Simulation summary

Compound	System	Functional	d_min(Mo–Mo) [Å]	Longest Mo–Mo bond [Å]	Mo–C bond length to the adsorbate [Å]	Mo–O bond length to the adsorbate [Å]
adsorbate-free Mo (110) facet	surface Mo atom (bonded to 10 Mo, and to C and O of the adsorbate; 0.1 Å above the adsorbate-free surface's top heavy atom) beside intact adsorbed EtCOOH, at a coverage of 0.89/nm²	r²SCAN+rVV10	2.68	3.22	2.17	2.33